| Crystal | Method | Remark | Contact angle [degrees] |
|---|---|---|---|
| interface between titanium nitride (001) and Ru-terminated ruthenium monosilicide (111) (caesium chloride type) | r2SCAN+rVV10 | - | 73 |
| interface between lead(001) and germanium dioxide (101) (rutile structure) | r2SCAN+rVV10 | this method failed a lab check: a work of adhesion's change between two substrates | 44 |
| interface between bismuth(0001) and ceria(111) (fluorite type) | r2SCAN+rVV10 | this method failed a lab check: a work of adhesion's change between two substrates | 57 |